With PW91, we obtain for a two-dimensional (2D) nanosheet of Mo<sub>3</sub>Se<sub>2</sub>S<sub>4</sub> (remark: doubtful: it includes the strain energy of another functional's geometry) a mixing energy relative to isostructural MoSe<sub>2</sub> and MoS<sub>2</sub> sheets of -2.437 meV/atom.